Calculated properties

Task: estimate the HSE06 result for Li2Ge2TeSe2 (R-3m).
Answer: theoretical Eg (direct) 1.52 eV and theoretical E_gap with SO coupling 1.42 eV

Task: estimate the PBEsol result for Ba2AgO3 (Immm).
Answer: bulk elastic modulus 88 GPa

Q: What does r2SCANh give for Cu2SnSiSe4 (P3_121)?
A: The magnetization M is 0.00 μB/atom.

Task: estimate the r2SCAN result for LaNiGe2Si (I4mm).
Answer: shear modulus G 58 GPa and elastic modulus (E) 147 GPa

Task: estimate the r2SCAN result for TiFeIrAl (F-43m).
Answer: theoretical band gap 0.60 eV

Task: estimate the r2SCAN+rVV10 result for Zr6Al5C9 (P6_3/mmc).
Answer: bulk elastic modulus 205 GPa

Task: estimate the r2SCAN result for Sm2Al3O6N (P-42_1m).
Answer: shear modulus G 55 GPa and elastic modulus (E) 146 GPa

Task: estimate the r2SCAN+rVV10 result for Ca2Bi (I4/mmm).
Answer: shear modulus G 28 GPa and elastic modulus (E) 66 GPa

Task: estimate the r2SCAN with the gap of HSE06, with independent particles result for LiAlP2Se6 (P-31c).
Answer: largest principal static electronic refractive index n(0) 2.85 and oscillator energy in the single-oscillator model of refractive index dispersion 5.3 eV

Task: estimate the G0W0@r2SCAN result for LiBiO2 (P2_1/c) (gap: G0W0).
Answer: theoretical Eg^dir (G0W0, no excitonic effects) 3.91 eV

Task: estimate the r2SCAN+rVV10 result for LiSnBi3 (R-3m).
Answer: theoretical band gap 0.00 eV

Task: estimate the r2SCAN result for ReP (P-6m2).
Answer: volumetric mass density 12.73 g cm⁻³, energy above the lowest-energy combination of other phases 244 meV atom⁻¹, atomisation energy per atom 5.62 eV/atom and DOS at EF 0.51 per eV per atom
Measurements on ReP (phase not stated) find a density of 12 g/cm³.

Q: What does PBEsol give for Sc3B3N (C2/m)?
A: The volumetric mass density is 3.85 g cm⁻³, the energy above the lowest-energy combination of other phases is 41 meV atom⁻¹ and the DOS at EF is 0.34 per eV per atom.

Task: estimate the r2SCAN+rVV10 result for the (011) facet of ScCuAu (Cmcm).
Answer: vacuum work function 3.63 eV

Q: What does PBEsol give for the (211) facet of Y2RhAg (Fm-3m)?
A: The vacuum work function is 3.23 eV.

Q: What does HSE06 give for Na4CdP2 (R-3m)?
A: The theoretical Eg (direct) is 1.62 eV.

Task: estimate the G0W0@r2SCAN, with spin-orbit coupling where it matters, averaged at 300 K, over all directions result for KNbSe2 (P-6m2).
Answer: G0W0 avg. electron mass m* 0.65 mₑ

Q: What does HSE06+D3 give for Li2SrS2 (Pnma)?
A: The atomic volume is 17.9 Å³ per atom.

Task: estimate the LDA result for PbAs (P63/mmc).
Answer: volumetric mass density 9.24 g cm⁻³, energy above the lowest-energy combination of other phases 109 meV atom⁻¹ and DOS at EF 0.38 per eV per atom

Q: What does Meep, on r2SCAN with the gap of HSE06 give for Zr2OsPtSb2 (P-4m2)?
A: The WGP ER (λ = 365 nm) is 52.3 dB and the pass-axis transmittance of the wire grid at 365 nm is 55 %.

Q: What does PBEsol give for the (001) facet of BaPd2Ge2 (I4/mmm)?
A: The surface energy is 0.82 J/m^2.

Task: estimate the r2SCAN+rVV10 result for Rb2KTe3 (Pbam).
Answer: shear modulus G 10 GPa and elastic modulus (E) 26 GPa

Q: What does r2SCAN give for the (010) facet of vaterite-type YbBO3 (C2/c)?
A: The surface energy is 0.90 J/m^2.

Task: estimate the r2SCAN result for zinc-blende GaSb (F-43m).
Answer: volumetric mass density 5.52 g cm⁻³, energy above the lowest-energy combination of other phases -235 meV atom⁻¹ and atomisation energy per atom 2.93 eV/atom
When it is measured, the density is 5.619 g/cm³ (sphalerite) and the cohesive energy is 139 kcal/mol, or 3.01 eV per atom (four-coordinate structure).

Task: estimate the HSE06 result for RuP4 (P2_1/c).
Answer: theoretical Eg (direct) 2.08 eV
Experiment gives RuP4 (r, CdP4 type, P21/c) a band gap of 0.38 eV (powder, 300 to 500 K, thermal gap, twice the resistivity activation energy, resistivity vs temperature).

Q: What does r2SCAN give for Pb3Y2Si3O12 (P63/m)?
A: The theoretical band gap is 3.33 eV.

Q: What does AMSET (on r2SCAN's bands) give for MgInGaTe2Se2 (R3m)?
A: The electron mobility in the photodiode is 135.9 cm²/(V s) and the hole mobility in the photodiode is 70.6 cm²/(V s).

Task: estimate the r2SCANh result for NaTaNb2O5F6 (C2/c).
Answer: heat of formation -3.21 eV/atom

Task: estimate the r2SCAN result for the (11-28) surface of Sc4BeB3O2 (P-6m2).
Answer: vacuum work function 2.99 eV

Q: What does r2SCAN give for YNbRu4Sn2 (P4/mmm)?
A: The theoretical band gap is 0.00 eV.

Q: What does r2SCAN give for Ga3Al (P4_2/mnm)?
A: The Ep,mid/Ep,max of the three principal plasma energies is 1, the planar-surface αs is 22 %, the light transmittance τv of a layer of thickness 10 nm under daylight illumination is 10 %, the quasi-static Q_LSPR (−ε1/ε2) at 532 nm is 1.02, the R at 532 nm is 78 % and the difference in %R between polarizations (λ = 532 nm) is 10 points.

Task: estimate the r2SCAN+rVV10 result for KB4N4 (R3m).
Answer: transparency bandwidth above the lowest plasmon energy 3.49 eV, photon-energy span of the hyperbolic band 0.77 eV, chroma C* 11, CIE 1976 lightness (L*) 46, CIELAB red–green component 2 and b* 11